Computed values

formula	space group	system	functional	result	observed
hexagonal SnYbZn	P6₃mc	-	r²SCAN	density 8.69 g/cm³; energy above competing phases -81 meV/atom; cohesive energy 2.86 eV/atom; states at Fermi level 0.30 per eV per atom	-
orthorhombic Ba₂ClSb	Pnma	-	r²SCAN	volume 40.6 Å³ per atom	-
Pb2ZnF6	C2/c	-	HSE06	theoretical least direct gap 6.09 eV; density 7.44 g/cm³; energy above competing phases 14 meV/atom	-
trigonal Co₃La₂O₉	P3̄m1	-	r²SCAN	density 6.23 g/cm³; cohesive energy 5.34 eV/atom; states at Fermi level 0.39 per eV per atom	-
tetragonal O₂Pt	I4₁/amd	-	HSE06+D3	theoretical least direct gap 0.84 eV; density 10.58 g/cm³; energy above competing phases 339 meV/atom	O2Pt (phase not stated): density = 10200 kg/m³ (298 K)
monoclinic GaLu₃O₆	P2₁/c	-	PBE	volume 12.3 Å³ per atom	-
monoclinic Fe₄O₁₁Sr₄	C2/m	-	r²SCAN+U	energy of formation -2.31 eV per atom	-
cubic Au₂GdSc	Fm3̄m	-	r²SCAN	energy of formation -0.81 eV per atom	-
tetragonal FeTe₂Ti₅	I4/mcm	-	PBE	volume 17.5 Å³ per atom	-
rhombohedral CI₂LaY	R3m	start: r²SCAN	GW (G0W0 from r²SCAN)	theoretical band gap 1.38 eV	-
Hf2Ta4B13	Cmmm	no spin	r²SCAN	volume 9.3 Å³ per atom	-
monoclinic Ba(OH)₂·H₂O	Pm	-	r²SCAN+rVV10	volume 10.6 Å³ per atom	-
monoclinic Mn(HCO₃)₂	C2/c	-	r²SCAN+U+rVV10	lead of parallel spins over the best other order -4 meV per magnetic atom	-
monoclinic CuLiMnSe₂	P2/m	-	a test of r²SCAN's magnetic order (no splitting calculated)	mean altermagnetic splitting in HSE06 0.000 eV	-
C2N2S4	C2	-	HSE06	theoretical least direct gap 3.61 eV	-
orthorhombic Bi₂S₃	-	-	r²SCAN	net moment 0.00 μB per atom	-
Bi2NpO6Cl	P-3m1	-	r²SCAN+rVV10	theoretical band gap 0.83 eV	-
hexagonal IPY₂	P6₃/mmc	no spin	r²SCAN	energy of formation -1.54 eV per atom	-
rhombohedral Ga₃Li₃Ni₂O₈	R3̄m	-	r²SCAN	density 5.57 g/cm³; energy above competing phases 21 meV/atom; cohesive energy 4.76 eV/atom	-
orthorhombic LuScTe₄Zn	Imma	-	r²SCAN+rVV10	energy of formation -1.19 eV per atom	-
LiFe6Ge6	P6/mmm	-	PBE	net moment 0.00 μB per atom	-
orthorhombic BrHgI	Pnma	-	r²SCAN+D4	density 6.17 g/cm³; energy above competing phases 12 meV/atom	-
hexagonal As₂EuSr	P6₃/mmc	-	r²SCAN	volume 29.9 Å³ per atom	-
tetragonal Br₅Cs₃Fe	I4/mcm	-	r²SCAN+U	volume 40.2 Å³ per atom	-